anatase TiO2 (space group I41/amd) (+1% biaxial strain in the (110) plane) was studied in Buckingham (force field), where its E(ε) − E(0) equals 1.408 meV per atom and its average in-plane stress (tensile positive) equals 1.982 GPa.

Within PBE, CaF2 (calcium fluoride) (space group Fm-3m) (-0.5% isotropic strain within the (001) plane) is found to have an E(ε) − E(0) of 0.672 meV per atom and an average in-plane stress (tensile positive) of -0.869 GPa.

Within PBEsol, CdSnO3 (space group C2/m) (+2% biaxial strain in the (010) plane) is found to have an E(ε) − E(0) of 6.321 meV per atom and an average in-plane stress (tensile positive) of 3.849 GPa.

Within PBE+D3(BJ), W4SeS7 (space group R3m) (-1% isotropic strain within the (0001) plane) is found to have an E(ε) − E(0) of 3.273 meV per atom and an average in-plane stress (tensile positive) of -3.007 GPa.

AuGaTe2 (space group P4/nmm) (+3% isotropic strain within the (001) plane) was studied in PBE (remark: doubtful), where its E(ε) − E(0) equals 17.16 meV per atom.

cubic perovskite barium titanate (strained +3.38% in shear between [001] and [110]) was studied in PET-MAD-S 1.6 (machine-learned potential), where its E(ε) − E(0) equals 5.789 meV per atom and its tangential stress equals 4.280 GPa.

Cd2Zn3S3Se2 (space group R3m) (+1.5% [0001] uniaxial strain) was studied in r2SCAN, where its E(ε) − E(0) equals 1.442 meV per atom and its axial stress under uniaxial loading (tensile positive) equals 1.456 GPa.

HfZr3Ti2N6 (space group P-3m1) (uniaxial strain ∥ [11-20]: +3%, transverse dimensions constant) was studied in SevenNet-l3i5 (machine-learned potential), where its E(ε) − E(0) equals 12.36 meV per atom and its axial stress under uniaxial loading (tensile positive) equals 11.36 GPa.

Within PET-OMAD-S (machine-learned potential), a free-standing 2D crystal of SnPtS2Se2 (+0.8% in-plane biaxial strain) is found to have an E(ε) − E(0) of 1.320 meV per atom and a mean normal membrane stress (tension positive) of 0.675 N/m.

LiMnVF6 (space group P42nm) (-1.5% isotropic strain within the (110) plane) was studied in PET-OMat-S (machine-learned potential), where its E(ε) − E(0) equals 2.697 meV per atom and its average in-plane stress (tensile positive) equals -2.438 GPa.

Within Tersoff (force field), GeSi3 (space group P-4m2) (-1.5% isotropic strain within the (001) plane) is found to have an E(ε) − E(0) of 4.328 meV per atom and an average in-plane stress (tensile positive) of -2.258 GPa.

Within PET-MAD-S 1.6 (machine-learned potential), CsY2CAs (space group P4mm) (-1% biaxial strain in the (001) plane) is found to have an E(ε) − E(0) of 2.254 meV per atom and an average in-plane stress (tensile positive) of -1.048 GPa.